hydroxylated monoclinic HfO2(001) surface (7.6 bridging OH/nm²), surface Hf atom (bonded to 6 O and H; 1.1 Å below the adsorbate-free surface's top heavy atom) beside reacted B2H6 (rearranged), 0.95 nm⁻² coverage by r2SCAN+rVV10 (remark: other products may be lower) -> shortest bond length Hf-O 2.05 Å, longest bond length Hf-O 2.22 Å, bond length Hf-H 2.14 Å